Calculated properties

Formula  Space group  Case  Theory  Remark  Substitution energy E_sub [eV]
NbGeSb  P4/nmm, #129  point defect Bi_Sb, site fraction 1/8  GGA-PBE  doubtful: it includes the strain energy of another functional's geometry  0.73
SnGe₄Si  P1, #1  point defect Bi_Sn, site fraction 1/6  r²SCAN  doubtful: it includes the strain energy of another functional's geometry  0.90
Pb₂ZrTiO₆ (lead zirconium titanium oxide)  P4mm, #99  point defect Bi_Zr, site fraction 1/4  GGA-PBEsol  -  8.29
C15 NbCo₂  -  point defect Zr_Nb, site fraction 1/8  SevenNet-0 (machine-learned potential)  -  -0.32
ZrTa₄C₅ (zirconium tantalum carbide)  R3̄m, #166  point defect Mn_Zr, site fraction 1/4  SevenNet-l3i5 (machine-learned potential)  -  3.38
HfTa₃C₄ (hafnium tantalum carbide)  Pm3̄m, #221  point defect B_C (next to 2 Hf and 4 Ta), site fraction 1/16  r²SCAN  -  0.34
CaN₂ (calcium nitride)  I4/mmm, #139  point defect B_N, site fraction 1/16  LDA  doubtful: it includes the strain energy of another functional's geometry  0.65
Ga4PAs3  R3m  Sn substituting for Ga (site 4 of 4), under -0.5% of biaxial strain in the (0001) plane ({111} on the underlying cubic axes), 1 in 16  GGA-PBE  doubtful  1.38
H2MnO2  C2/m  Bi substituting for Mn, 1 in 6  rev-vdW-DF2  -  2.07
In₃AsSb₂  P3̄m1, #164  point defect Se_As, site fraction 1/4  revTPSS  doubtful: it includes the strain energy of another functional's geometry  -0.83
TiTaC₂ (titanium tantalum carbide)  R3̄m, #166  point defect N_C, site fraction 1/14  PET-OMat-S (machine-learned potential)  -  -1.29
ordered Si₀.₅Ge₀.₅  P3m1, #156  point defect P_Ge (site 1 of 3), site fraction 1/12  SevenNet-l3i5 (machine-learned potential)  -  0.08
W₂AlGaB₂ (tungsten aluminum gallium boride)  C2, #5  point defect Pb_Al, site fraction 1/5  GGA-PBEsol  doubtful: it includes the strain energy of another functional's geometry  3.77
InB3P2Sb2  R3m  Cd substituting for In, 1 in 4  PW91  doubtful: it includes the strain energy of another functional's geometry  -0.18
rock salt TiN  -  point defect Mn_Ti, site fraction 1/16  GGA-PBEsol  -  3.61
Si₃Se₂O₄  C2, #5  point defect Sb_Si (4-fold site), site fraction 1/9  PBE+D3(BJ)  doubtful: it includes the strain energy of another functional's geometry  2.70